DFT results

Calculations on the neutral point defect Mg_i in Mg3ZnAl3Ge2 (space group P31m) (supercell size: 27 atoms, reference: pure elements) with DFT-r2SCAN yield an energy of formation of 3.1 eV.
Calculations on the neutral point defect Ga_i in GaBNP (space group P3m1) (supercell size: 36 atoms, reference: pure elements) with DFT-PBEsol yield an energy of formation of 6.9 eV.
Calculations on the neutral point defect Vac_H in a sheet of VSe2H (supercell size: 48 atoms, reference: pure elements) with DFT (LDA) (remark: doubtful: it includes the strain energy of another functional's geometry) yield an energy of formation of 0.5 eV.
Calculations on a neutral La vacancy in LaScAl2 (space group Fm-3m) (32-atom cell, from the pure elements) with DFT-r2SCAN yield an energy of formation of 0.8 eV.
Calculations on the neutral point defect Pd_Fe (next to 2 Fe, 4 Ni, 4 Pd and 2 Pt) in Fe3PtPd2Ni2 (space group Cm) (supercell size: 32 atoms, reference: pure elements) with mBEEF (remark: doubtful: it includes the strain energy of another functional's geometry) yield an energy of formation of 0.4 eV.
With vdW-DF-cx, we obtain for the neutral point defect H_i in ordered Ga0.5Al0.5P (space group P3m1) (supercell size: 36 atoms, reference: pure elements) (remark: doubtful: it includes the strain energy of another functional's geometry) an energy of formation of 1.9 eV.
Calculations on a neutral Se vacancy (site 2 of 2) in TaSe2H (space group R3m) (28-atom cell, from the pure elements) with PET-OMat-S (machine-learned potential) (remark: doubtful: it includes the strain energy of another functional's geometry) yield an energy of formation of 2.4 eV.
Calculations on the neutral point defect Zr_Si (next to 6 Sc and 3 Zr) in ScZrSi (space group P-62m) (supercell size: 27 atoms, reference: pure elements) with r2SCAN+SOC (remark: doubtful: it includes the strain energy of another functional's geometry) yield an energy of formation of 3.5 eV.
With DFT-r2SCAN, we obtain for a neutral Zn-on-La antisite in LaNi3Zn2 (space group P6/mmm) (36-atom cell, from the pure elements) an energy of formation of 0.9 eV.
Calculations on the neutral point defect V_Cl (2-fold site) in potassium magnesium chloride (KMgCl3) (space group P4/mbm) (supercell size: 40 atoms, reference: pure elements) with DFT-PBEsol yield an energy of formation of 4.4 eV.
With DFT-r2SCAN, we obtain for the neutral point defect V_In in Y2InSn2 (space group P4/mbm) (supercell size: 30 atoms, reference: pure elements) (remark: doubtful) an energy of formation of 0.3 eV.
Calculations on the neutral point defect Te_As in Sc3As2Te (space group I4/mmm) (supercell size: 30 atoms, reference: pure elements) with PET-OMat-S (machine-learned potential) yield an energy of formation of 0.2 eV.
Calculations on the neutral point defect V_O (site 4 of 5) in Lu2AlNbO7 (space group Cm) (supercell size: 33 atoms, reference: pure elements) with vdW-DF2 (remark: doubtful: it includes the strain energy of another functional's geometry) yield an energy of formation of 6.1 eV.
With DFT-PBEsol, we obtain for the neutral point defect In_La (18-fold site) in La3Au8In3 (space group C2/m) (supercell size: 28 atoms, reference: pure elements) an energy of formation of 2.5 eV.
Calculations on the neutral point defect V_Ag (3-fold site) in Ag5Pb2O6 (space group P-31m) (supercell size: 26 atoms, reference: pure elements) with PET-MAD-S 1.6 (machine-learned potential) yield an energy of formation of 0.5 eV.
Calculations on the neutral point defect V_In in Y2ScInN4 (space group Cmmm) (supercell size: 32 atoms, reference: pure elements) with DFT-PBEsol (remark: doubtful) yield an energy of formation of 4.3 eV.
Calculations on the neutral point defect V_Cd (site 3 of 3) in Cd3InAlO6 (space group R3m) (supercell size: 33 atoms, reference: pure elements) with r2SCAN+rVV10 yield an energy of formation of 5.7 eV.
With DFT (LDA), we obtain for the neutral point defect V_Co in Ti3Co2Ga3 (space group P31m) (supercell size: 24 atoms, reference: pure elements) (remark: doubtful: it includes the strain energy of another functional's geometry) an energy of formation of 1.5 eV.
Calculations on the neutral point defect V_Cl (2-fold site) in KAgCl3 (space group C2/c) (supercell size: 30 atoms, reference: pure elements) with DFT-r2SCAN (remark: doubtful) yield an energy of formation of 1.1 eV.
With PET-OMat-S (machine-learned potential), we obtain for the neutral point defect V_La (next to 2 Ge and 1 In) in La4InGe (space group P21/m) (supercell size: 24 atoms, reference: pure elements) an energy of formation of 0.7 eV.
Calculations on the neutral point defect V_Fe (site 2 of 3) in Fe14CoPt (space group Pm-3m) (supercell size: 32 atoms, reference: pure elements) with PET-OMat-S (machine-learned potential) yield an energy of formation of 2.1 eV.
Calculations on the neutral point defect V_As (8-fold site) in Ca6As3O2 (space group I4/mmm) (supercell size: 33 atoms, reference: pure elements) with r2SCAN+SOC (remark: doubtful: it includes the strain energy of another functional's geometry) yield an energy of formation of 1.3 eV.
Calculations on a neutral Y vacancy in Y12Ni6Sn (space group Im-3) (38-atom cell, from the pure elements) with DFT-r2SCAN yield an energy of formation of 2.6 eV.
With DFT-r2SCAN, we obtain for the neutral point defect V_Na in NaAgIn2Te4 (space group I-4) (supercell size: 32 atoms, reference: pure elements) an energy of formation of 2.6 eV.